First-principles data

| compound | space group | system | functional | calculated direct band gap [eV] | measured |
|---|---|---|---|---|---|
| trigonal BaVSbO$_6$ | P312 | - | evGW0@PBEsol | 3.966 | - |
| zinc-blende MgSe | F$\bar{4}$3m | (111)-plane biaxial strain: +0.75% | PBEsol | 2.431 | unstrained MgSe (zinc blende, F-43m): band gap = 4.05 eV (300 K) |